Simulation summary

Within DFT-r2SCAN, Sn2Si3Ge4C [P3m1] (at 2 GPa) (remark: doubtful: the k-mesh, or the interpolation on it, may be too coarse) is found to have a D(E$_F$) of 0.207 states/eV per atom.
MgPb [R-3m] was studied in DFT-PBEsol, where its D(E$_F$) equals 0.302 states/eV per atom, its VRH shear modulus G equals 15.17 GPa, its Young's modulus (Voigt–Reuss–Hill average) equals 40.53 GPa, its second-order elastic constant C$_{11}$ equals 61.87 GPa, its second-order elastic constant C$_{12}$ equals 29.27 GPa and its second-order elastic constant C$_{13}$ equals 32.10 GPa.
Within r2SCAN+SOC, ZrTa2 [Fmmm] is found to have a D(E$_F$) of 1.447 states/eV per atom and a Fermi velocity averaged over the Fermi surface of 4.021 10⁵ m/s.
Within DFT-PBEsol, Mn$_3$TeO$_6$ [R3] is found to have a D(E$_F$) of 0.060 states/eV per atom, a spin polarization near E$_F$ of -66.75 % and a maximum atom-resolved spin moment of 4.345 μB.
Within DFT-PBE, NiSi$_2$ [I4/mmm] is found to have a D(E$_F$) of 0.555 states/eV per atom, a Fermi velocity averaged over the Fermi surface of 6.328 10⁵ m/s and a relative energy (fluorite-type polymorph taken as zero) of 365.1 meV/atom.
LaYPt$_4$Ga$_4$ [P4mm] (external pressure of 16 GPa) was studied in DFT-r2SCAN (remark: doubtful), where its D(E$_F$) equals 0.501 states/eV per atom.
Within DFT-PBEsol, HgPb2Sn [Cm] (at 6 GPa) is found to have a D(E$_F$) of 0.456 states/eV per atom and a Fermi velocity averaged over the Fermi surface of 11.13 10⁵ m/s.
WC-type VN [P-6m2] was studied in DFT-r2SCAN, where its D(E$_F$) equals 0.102 states/eV per atom.
Within DFT-PBEsol, Pb6PAs3 [R-3m] (+1% biaxial strain in the (0001) plane) (remark: doubtful: the k-mesh, or the interpolation on it, may be too coarse) is found to have a D(E$_F$) of 0.153 states/eV per atom.
Within DFT-r2SCAN, Fe5Co2Ni3 [P4/mmm] is found to have a D(E$_F$) of 0.818 states/eV per atom, a spin polarization near E$_F$ of -65.16 % and a maximum atom-resolved spin moment of 2.993 μB.
Within DFT-PBE, TiGeSe$_4$ [P2/m] is found to have a D(E$_F$) of 0.335 states/eV per atom.
Within rVV10, MoReTe$_4$ [P$\bar{6}$m2] (external pressure of 2 GPa) is found to have a D(E$_F$) of 0.648 states/eV per atom, a spin polarization near E$_F$ of 32.47 % and a maximum atom-resolved spin moment of 0.446 μB.
Within LAK, Pt [Fm-3m] is found to have a D(E$_F$) of 2.075 states/eV per atom and a Fermi velocity averaged over the Fermi surface of 3.818 10⁵ m/s.
Al [P6/mmm] was studied in PW91, where its D(E$_F$) equals 0.449 states/eV per atom.
Within DFT-PBEsol, RhSn [P63/mmc] is found to have a D(E$_F$) of 0.421 states/eV per atom and a Fermi velocity averaged over the Fermi surface of 6.967 10⁵ m/s.
Within vdW-DF-C09, Mg$_3$ScAg$_4$ [Im$\bar{3}$m] is found to have a D(E$_F$) of 0.620 states/eV per atom.
antiperovskite Fe$_3$NiN was studied in DFT (LDA), where its D(E$_F$) equals 1.384 states/eV per atom, its spin polarization near E$_F$ equals -43.39 % and its maximum atom-resolved spin moment equals 1.768 μB.
Within DFT-PBE, ZrNbN$_2$ [P3m1] ([1$\bar{1}$00]–[0001] shear strain: +0.75%) is found to have a D(E$_F$) of 0.822 states/eV per atom, a Fermi velocity averaged over the Fermi surface of 2.623 10⁵ m/s, an E(ε) − E(0) of 0.103 meV/atom and a shear stress τ of 0.307 GPa.
TaSnSe$_4$ [P2/m] was studied in DFT-r2SCAN, where its D(E$_F$) equals 0.469 states/eV per atom.
Within r2SCAN+rVV10, Sn$_2$PI [Pmc2$_1$] (-1.5% isotropic strain within the (100) plane) is found to have a D(E$_F$) of 0.203 states/eV per atom.
Within PBEsol+D3(BJ), ZnSiPBi [R3m] is found to have a D(E$_F$) of 0.659 states/eV per atom and a Fermi velocity averaged over the Fermi surface of 5.024 10⁵ m/s.
Within DFT-PBEsol, ordered GaP$_{0.5}$Sb$_{0.5}$ [R3m] (in the unit cell of In$_2$PSb) is found to have a D(E$_F$) of 0.077 states/eV per atom.
CsIn$_4$Se$_3$ [P4/mmm] was studied in DFT-PBEsol, where its D(E$_F$) equals 0.390 states/eV per atom.
α-Ta$_2$C [P$\bar{3}$m1] (-2.4% isotropic strain within the (0001) plane) was studied in DFT-PBEsol, where its D(E$_F$) equals 0.239 states/eV per atom, its E(ε) − E(0) equals 30.13 meV/atom and its average in-plane normal stress (+ tensile, − compressive) equals -15.19 GPa.
Within DFT (LDA), CuTa$_2$P$_3$F$_3$ [Cm] (remark: doubtful) is found to have a D(E$_F$) of 0.364 states/eV per atom.
Within DFT-PBE, PO$_2$ [Fm$\bar{3}$m] is found to have a D(E$_F$) of 0.390 states/eV per atom and a Fermi velocity averaged over the Fermi surface of 4.743 10⁵ m/s.
Within revTPSS, CoPtSi$_2$Ge$_2$ [R$\bar{3}$m] is found to have a D(E$_F$) of 0.223 states/eV per atom.
Within DFT-PBE, Mn [Fm$\bar{3}$m] is found to have a D(E$_F$) of 1.452 states/eV per atom and a Fermi velocity averaged over the Fermi surface of 4.244 10⁵ m/s.
Within DFT-PBEsol, MgAu$_3$ [P6$_3$/mmc] (remark: doubtful) is found to have a D(E$_F$) of 0.250 states/eV per atom.
V$_2$CO [R$\bar{3}$m] (external pressure of 3 GPa) was studied in DFT-PBEsol, where its D(E$_F$) equals 0.507 states/eV per atom and its Fermi velocity averaged over the Fermi surface equals 4.319 10⁵ m/s.
Zr$_3$C [R$\bar{3}$c] was studied in DFT (LDA), where its D(E$_F$) equals 0.892 states/eV per atom.
NbSn$_2$S$_3$Se$_3$ [P3m1] (-3% isotropic strain within the (0001) plane) was studied in rev-vdW-DF2, where its D(E$_F$) equals 0.305 states/eV per atom, its E(ε) − E(0) equals 19.59 meV/atom and its average in-plane normal stress (+ tensile, − compressive) equals -4.711 GPa.